Calculated properties

We ran r²SCAN+rVV10//rev-vdW-DF2 on HCO on CH2CHCH2-precovered Mo(321) (2.7 CH2CHCH2/nm²) (slab area 1.11 × 10⁻¹⁴ cm² per cell) (remark: the same calculation in rev-vdW-DF2 missed its lab check on clean surfaces) and found that its ΔE_form with CH4, H2O and H2 gases as the energy reference is 0.48 eV and its E_ads − E_ads(clean surface), positive if weaker is 0.27 eV. We ran optB88-vdW//rev-vdW-DF2 on SiH3 adsorbed on Si-terminated NiSi2(111) precovered with 7.8 Cl per nm² (slab area 1.15 × 10⁻¹⁴ cm² per cell) (remark: the same calculation in rev-vdW-DF2 missed its lab check on clean surfaces; the surface itself rearranges; the layer rearranges into a higher form than its reference, and a lower one may exist) and found that its E_form using SiH4 gas and H2 gas as references is 0.73 eV and its E_ads − E_ads(clean surface), positive if weaker is 1.40 eV.